formula	case	functional	remark	Rh 3d5/2 core-electron binding energy (CEBE) from EF on a scale anchored to one measured line [eV]	Rh 3d5/2 relative binding energy (substrate line set to zero) [eV]	initial-state term of ΔEB(Rh 3d5/2) relative to the substrate line [eV]	screening component of the substrate-referenced rhodium 3d5/2 binding-energy shift [eV]
bare Rh(111)	surface Rh atom (bonded to 9 Rh, and to Hf of the adsorbate; level with the adsorbate-free surface's top heavy atom) beside intact adsorbed HfCl4, coverage 1.01 per nm²	r²SCAN ΔSCF on r²SCAN+rVV10 geometries	its lab check passed, but had no case like this	307.02	-0.20	-0.50	0.30